formula; case; theory; mean anion shift relative to the cation sublattice [Å]; path-averaged dynamical charge of the anion [e]
Hf0.5Zr0.5O2:Ca (Pca2₁, 6.25% cation-site substitution, 3.12% of O sites vacant for charge balance); (001) film at 0% biaxial strain, one quasi-random Hf15Zr15Ca2O62 cell, uniform polarization reversal with oxygen crossing the cation planes, through Pbcm; r2SCAN+rVV10; 0.703; -1.99
wurtzite Zn0.67Mg0.33O with 4.17% uncompensated vacancies on the oxygen sublattice; stress-free, one quasi-random Zn32Mg16O46 cell, uniform polarization reversal through the layered hexagonal structure; r2SCAN+rVV10; 1.183; -2.10
wurtzite GaN with Be on 16.7% of the cation sites and Ti on 16.7% of the cation sites; stress-free, one quasi-random Ga32Be8Ti8N48 cell, uniform polarization reversal through the layered hexagonal structure; r2SCAN+rVV10; 1.219; -2.97
Y,Nb-codoped polar orthorhombic HfO2 (Pca2₁) with 6.25% Y and 6.25% Nb on the cation sites; (001) film at 0% biaxial strain, one quasi-random Hf28Y2Nb2O64 cell, uniform polarization reversal through the tetragonal structure; r2SCAN+rVV10; 0.569; -1.96